Formula  Symmetry  System  Functional  Remark  Result
amorphous oxide of Ga and Zn in the atomic ratio 1:2  -  O atom (neighbours Ga at 1.81 Å (which has 4 O), Zn at 1.90 Å (4 O), Zn at 1.95 Å (5 O)), defect-free quenched configuration #2, spectral broadening 1 eV, measured ZnO peak used as the energy calibration standard  r2SCAN with a full core hole  such values missed their lab check; a learned potential made the glass  onset energy of the oxygen K-edge NEXAFS spectrum at the 0.25 Mb level 532.24 eV; O K-edge XAS centroid (528–548 eV) 538.57 eV; oxygen K-edge absorption peak energy (1st of 2 peaks) 534.6 eV; energy of the 2nd of 2 peaks in the O K-edge XANES 537.4 eV
Si DB with Si_2O backbonding near the HfO₂/Si(001) interface  -  0.4 Å into the Si from interface 1, the upper (001) face of Si against HfO2, total charge 0, reaction: Si-H + H′2 → Si-H′ + HH′  r2SCAN meta-GGA  one path at one site in one model; the products have a lower arrangement; the same calculation in HSE06 missed its lab check  final-state energy relative to the isolated neutral passivated site and gas-phase H₂ 0.37 eV
initially clean Cu(111) surface with N at a coverage of 13.7 × 10¹⁴ cm⁻²  -  recoil ejection of N from the surface, outermost N atom with 4 N-Cu bonds to the surface, 6.271 eV recoil along the outward surface normal, 0.66 nm² cell, 0 K, single trajectory  r2SCAN molecular dynamics  may be off, as the trajectory didn't conserve energy well  outward z-displacement of N at time 5.93 fs 0.54 Å; outward z-displacement of N at time 12.76 fs 1.07 Å; outward z-displacement of N at time 20.07 fs 1.50 Å; outward z-displacement of N at time 32.52 fs 2.01 Å; outward z-displacement of N at time 48.82 fs 2.50 Å; outward z-displacement of N at time 71.28 fs 3.04 Å
Si–N bond hydrolysis of the Si₃N₄ cluster model SiF₃–N(SiH₃)₂ in water, assisted by CH₃COOH  -  1 M etchant, 3 more waters treated explicitly, associative channel  ωB97M-V/SMD//B3LYP-D4  this method missed its lab check; the change with temperature is unreliable; ωB97M-V's Si-N barriers are far below those from measured etch rates  ΔG‡ at 80 °C (maximum rise in G from the reactants or any prior minimum) 46.3 kJ/mol; log10 of the Eyring rate constant per bond (s⁻¹) at 80 °C and 1 M etchant 6.0
Pt2Si  I4/mmm  free-standing 1.32 nm thick (101) film, 12 atomic layers, both faces Pt-terminated and cut 0.82 Å above the next Si layer  RPBE on rescaled r2SCAN geometries  this method missed its lab check on elements' work functions  electron work function 4.78 eV
amorphous oxide of In and Zn in the atomic ratio 1:5  -  Zn atom (bonded to 4 O; 3.21 Å from the defect) at an O vacancy (charge +2; the missing O was bonded to 4 Zn; nearest metals Zn at 2.1 Å, Zn at 2.4 Å, Zn at 2.5 Å, Zn at 3.1 Å and Zn at 3.2 Å)  r2SCAN meta-GGA  not checked against measurements; a learned potential made the glass; includes a lasting rearrangement of the glass; without the cell's charged background, about 0.2 eV higher per unit of positive charge; with the core hole its sign may differ  Zn 1s BE shift (initial state only) vs. mean Zn BE of the defect-free film 0.01 eV; Zn 1s binding energy shift in the initial-state approximation, relative to the same atom without the defect -0.23 eV
Ru(acac)3 adsorbed on Ru(10-15) precovered with 5.9 NH per nm²  -  1.69 nm² cell, acac: acetylacetonate  rev-vdW-DF2  this method missed its lab check on clean surfaces; the layer rearranges into a higher form than its reference, and a lower one may exist; the search may have missed a lower arrangement of the layer  ΔE_ads (negative for stable adsorption) -2.52 eV; change in adsorption energy relative to the clean surface (positive = weaker binding) 3.08 eV
monoclinic HfO₂  -  Sc_Hf–Cuᵢ, spin magnetic moments of 1 and 0 μB in charge states +1 and 0, respectively  HISS  this method missed its lab check  (+1/0) CTL above the VBM 3.40 eV; (+1/0) CTL below the CBM 3.17 eV
amorphous In-Ga-Zn oxide (In:Ga:Zn = 2:1:3)  -  O atom (bonded to 2 In and 1 Zn; 3.29 Å from the defect) at an O vacancy holding two H (charge +2; as one H on metal and a hydroxyl; the missing O was bonded to 4 In; nearest metals In at 2.2 Å, In at 2.2 Å, In at 2.5 Å, Zn at 3.0 Å and In at 3.1 Å)  LAK on r2SCAN geometries  such values missed their lab check; a learned potential made the glass; includes a lasting rearrangement of the glass  ¹⁷O quadrupolar coupling constant C_Q 4.31 MHz
gaseous Ti(NMe2)3(SMe)⁺  -  doublet, cation of: tris(dimethylamido)(methanethiolato)titanium  ωB97X-D3(BJ)  -  zero-point vibrational energy (ZPVE) 7.783 eV
Si-site Ti complexed with H in the vicinity of the Si(001)–Si₄O₅N₂ interface  -  d_int = 3.1 Å (in Si, from interface #1)  TASK  one site in one model; not checked against measurements  thermodynamic transition level ε(0/-1) relative to the Si valence band maximum 0.73 eV
Y-substituted InGaZnO₄ (R3m, 11.1% of the Zn sublattice, 1.4×10²¹ cm⁻³)  -  non-SOC calculation, crystal with distinct Ga and Zn layers, ordered array of charge-neutral dopants, undoped lattice constants from r2SCAN  r2SCAN meta-GGA  the same calculation in HSE06 missed its lab check  calculated band gap change of the undoped host at the same electron concentration in a jellium background -0.002 eV; absorption-edge blueshift for the pristine host with as many added electrons and a uniform compensating background 1.355 eV; optical effective mass for the same electron doping modelled by a uniform neutralising background instead of dopants 0.465 m_e; intraband plasma frequency of the pure host at equal electron doping with a homogeneous neutralizing background 2.01 eV